Calculated properties

ωB97X-D3(BJ) gives the reaction of HfI4 with Si2Cl6 to form Hf(SiCl3)I3 and SiCl3I in the gas phase a length of the first reactant's hafnium–iodine bond undergoing reaction of 2.64 Å, a Hf-I Mayer BO (reacting bond, reactant 1) of 1.26, a q_Hirshfeld(Hf) in the first reactant of 0.39 e, a d(Si–Si) of the reacting bond in the second reactant of 2.31 Å, a Mayer bond order (MBO) of the second reactant's reacting Si–Si bond of 0.90 and a net atomic charge of the reacting Si in reactant 2 by Hirshfeld partitioning of 0.24 e.